First-principles data

* La2O3 in P-3m1, interstitial Ti diffusion, hexagonal, +2 charge state, unpaired electrons: 2: HSE (remark: The lowest form's or the saddle's largest moves, in the smaller cell and then in HSE06, add up to over 0.8 Å, so HSE06's value is less sure) migration barrier (within the (0 0 1) plane) 1.44 eV
* ZnS in F-43m, interstitial Pt diffusion, zinc-blende, neutral: r²SCAN migration barrier (in all three dimensions) 1.05 eV
* Ca2MnO4 in I41/acd, O migration by the interstitial mechanism, path: the easiest: r²SCAN+U on a learned potential's paths migration barrier 0.87 eV
* Ga2O3, interstitial Zr diffusion, β-phase, +4 charge state: HSE (remark: In r2SCAN a form with the displaced host atom further from the guest, or the host further rearranged, lies up to 0.2 eV below the lowest compact form; r2SCAN's value in the smaller cell, where this and the later corrections are taken, differs from the larger cell's by 0.21 eV; this method missed its lab check) migration barrier (along [0 1 0]) 1.47 eV
* SiGe, P migration by the interstitial mechanism, ordered zinc-blende, charge +1: RPA+ on r²SCAN's orbitals migration barrier (in all three dimensions) 0.46 eV
* CaMgAu in Pnma, Au migration by the vacancy mechanism, path: the easiest: r²SCAN on a learned potential's paths migration barrier 1.76 eV
* Al2O3 in R-3c, interstitial Na diffusion, corundum, +1 charge state: r²SCAN migration barrier (within the (0 0 1) plane) 2.71 eV, upper bound on the migration barrier (in all three dimensions) 4.26 eV
* AlN, C migration by the interstitial mechanism, wurtzite, charge -2: HSE (remark: In r2SCAN a form with the displaced host atom further from the guest, or the host further rearranged, lies up to 0.1 eV below the lowest compact form; this method missed its lab check) migration barrier (in all three dimensions) 1.89 eV